Q: What does GW (G0W0@HSE06) give for KTaF$_{6}$ (R$\bar{3}$m) (in the unit cell of TlTaF$_{6}$)?
A: The calculated VBM–CBM gap is 11.49 eV.

Task: estimate the v2-sregTM result for ZnTaVO$_{6}$ (P1) ((001) plane strained biaxially by +3%).
Answer: calculated VBM–CBM gap 2.54 eV

Q: What does HSE06 give for CaCu$_{2}$In (P4/mmm)?
A: The calculated VBM–CBM gap is 0.00 eV.

Q: What does DD-PBE0 give for BaSiF$_{6}$ (Fm$\bar{3}$m)?
A: The calculated VBM–CBM gap is 13.48 eV.

Q: What does TASK give for ordered Ga$_{0.2}$In$_{0.8}$As (Imm2)?
A: The calculated VBM–CBM gap is 0.63 eV.
When Ga0.2In0.8As (alloy, F-43m) is measured, the band gap is 0.51 eV (film, 300 K, direct, epitaxial single crystal on (100) GaAs, n = 1e17 to 1e18 cm-3, electroreflectance).

Q: What does DD-r2SCANH give for ScSbSe$_{3}$ (P2$_{1}$/m)?
A: The calculated VBM–CBM gap is 1.23 eV.

Q: What does DD-r2SCANH give for H2HgNCl (Pmma) (+1% uniaxial strain along [010])?
A: The calculated VBM–CBM gap is 4.98 eV.

Task: estimate the HSE06 result for Sr$_{2}$BiSbO$_{6}$ (R$\bar{3}$).
Answer: calculated VBM–CBM gap 3.34 eV